First-principles data

formula, case, theory, remark, binding-energy shift of the P 2p photoemission peak from its position in the defect-free material [eV]
InP (indium phosphide), "complex of Si replacing In and the In vacancy, charge -2, atom: P with 3 In at 2.52 to 2.53 Å, 2.2 Å from the defect", PBEsol ΔSCF on r2SCAN geometries, "such values missed their lab check, which had only other elements; one k-point can split like atoms by about 0.3 eV", -0.97